DFT results

According to LAK on r2SCAN geometries, an O atom (bonded to 3 Ga; 3.56 Å from the defect) at an O vacancy with one H 3.7 Å away (charge -1; as H on metal; the missing O was bonded to 1 In, 1 Ga and 2 Zn; the metals nearest to the vacant site are Ga at 1.2 Å, Ga at 1.7 Å, Ga at 2.8 Å, Zn at 3.0 Å and In at 3.3 Å) in amorphous InGaZnO4 (cooled at 3 K/ps) (remark: such values missed their lab check; a learned potential made the glass; it may ionize in a larger cell; metals trap two of the electrons, and in HSE06 such forms are almost never as stable as charge +1) has a nuclear quadrupole coupling constant C_Q of ¹⁷O of 3.38 MHz.
According to r2SCAN on r2SCAN+rVV10 geometries, reacted AlMe2(OiPr) (split into C4H10AlO (on Al and N) and CH3 (on Al)) on bare AlN(10-10) (coverage 0.59 per nm²) (remark: other products may be lower) has a change in vacuum level on adsorption (after minus before) of -0.22 eV.
At the RPBE//r2SCAN+rVV10 level, the reaction Cl(g) + H* → HCl(g) (abstraction by a radical) at a surface C atom on 4H-SiC(000-1):H surface (0.98 nm² supercell) (remark: not checked against measurements) shows a reaction energy from separated reactants to separated products of -0.25 eV.
At the harmonic transition-state theory on RPBE//rev-vdW-DF2 level, the reaction TiCp2* → Ti(Cp)* + (Cp)* on N/Ti-terminated TiN(100) (remark: the saddle has no imaginary mode on a rigid slab; DFT didn't follow the whole path) shows a log10(k_f/s⁻¹) at 200 °C of 8.3, a log10(k_f/s⁻¹) at 300 °C of 9.3, a log10(k_f/s⁻¹) at 400 °C of 10.0 and a log₁₀(k_−1/s⁻¹), reverse step, per site with θ = 1 for each reacting adsorbate, T = 300 °C of 7.2.